Simulation summary

[hybrid DFT (HSE06)] In interstitial near the amorphous HfO2/amorphous In3GaZn2O8 interface, on the amorphous HfO2 side of interface 1 at 0.5 Å, 5 O neighbours in the +3 state and 5 O + 1 Zn in the +1 state (remark: one site in one model; one charge is only metastable; includes a wider rearrangement of the stack; the defect moves or rebonds away from this site; this method missed its lab check): (+3/+2) charge transition level above the a-In3GaZn2O8 VBM = 3.26 eV, separation between the amorphous In3GaZn2O8 conduction-band edge and the +3/+2 trap level, EC − Et = -1.00 eV, (+3/+2) charge transition level above the a-HfO2 VBM = 3.68 eV, separation between the amorphous HfO2 conduction-band edge and the +3/+2 trap level, EC − Et = 1.87 eV